Calculated properties

* Al15GeC8O8 (R-3m): TPSS theoretical widest band gap in the vicinity of the Fermi level 0.598 eV, theoretical energy gap between occupied and unoccupied states 0.000 eV
* Ge3Si6C (Imm2), neutral C-on-Ge antisite (site 2 of 3), 50-atom cell: DFT-PBEsol electronic density of states near the Fermi level (within about 0.4 eV) 0.088 states/eV per atom
* Nb3NiS6 (P6_322): hybrid DFT (HSE06) largest atomic spin magnetic moment 1.467 μ_B
* RhCoNi4Al6 (Pmm2), neutral antisite Co on the Al sublattice (Co_Al) (next to 6 Al, 2 Co, 4 Ni and 2 Rh), supercell of 24 atoms: hybrid DFT (HSE06) electronic density of states near the Fermi level (within about 0.4 eV) 0.234 states/eV per atom, spin polarisation near the Fermi level 7.36 %, largest atomic spin magnetic moment 2.220 μ_B